Calculated properties

## NbW4Mo (C2/m, #12)
DFT (LDA) results
density of electronic states g(E) within roughly 0.2 eV on either side of the Fermi level: 0.419 states/eV per atom

## La2Ni2In (P4/mbm), (100) surface, 3.8 Å film
WC results
remark: doubtful
density of electronic states g(E) within roughly 0.2 eV on either side of the Fermi level: 0.738 states/eV per atom

## (010)-oriented Fe2Co2Al7 surface (C2/m, #12), 3.7 Å film
DFT (r2SCAN) results
density of electronic states g(E) within roughly 0.2 eV on either side of the Fermi level: 0.542 states/eV per atom
electron spin polarization in an energy window around EF: 4.31 %
largest local spin magnetic moment μ_spin: 2.438 μB

## (0001)-oriented Au8AgZn6 surface (R-3, #148), 10.6 Å film
DFT (LDA) results
density of electronic states g(E) within roughly 0.2 eV on either side of the Fermi level: 0.286 states/eV per atom

## (100)-oriented Hf2Nb3C2N3 surface (C2/m, #12), 9.2 Å film
DFT (r2SCAN) results
density of electronic states g(E) within roughly 0.2 eV on either side of the Fermi level: 0.491 states/eV per atom

## Ti6AuAs2 (P-62m)
r2SCAN+D3(BJ)-ATM+SOC results
density of electronic states g(E) within roughly 0.2 eV on either side of the Fermi level: 0.648 states/eV per atom

## (110)-oriented Zr8Sn surface (I4/mmm, #139), 20.4 Å film
DFT (r2SCAN) results
density of electronic states g(E) within roughly 0.2 eV on either side of the Fermi level: 1.355 states/eV per atom

## (100)-oriented BaIn3Bi surface (I4mm, #107), 4.9 Å film
DFT (LDA) results
remark: doubtful: the cells may differ in a second way, such as a distortion that only some of them made, so their differences needn't come from the stated change
density of electronic states g(E) within roughly 0.2 eV on either side of the Fermi level: 0.427 states/eV per atom

## Ti5Ru6As, (001) film, about 13 Å thick (on the ordered crystal's own axes)
hybrid DFT (HSE06) results
density of electronic states g(E) within roughly 0.2 eV on either side of the Fermi level: 0.422 states/eV per atom

## (100)-oriented ordered W0.75Mo0.25 surface (I4/mmm, #139), 8.9 Å film
HSE12s results
density of electronic states g(E) within roughly 0.2 eV on either side of the Fermi level: 0.615 states/eV per atom

## (001)-oriented MgScZn3 surface (Cmcm, #63), 4.3 Å film
DFT (PBEsol) results
density of electronic states g(E) within roughly 0.2 eV on either side of the Fermi level: 0.887 states/eV per atom

## Ca4Zn3In (I4/mmm), (100) surface, 10.4 Å film
r2SCAN+D3(BJ)-ATM results
remark: doubtful
density of electronic states g(E) within roughly 0.2 eV on either side of the Fermi level: 0.502 states/eV per atom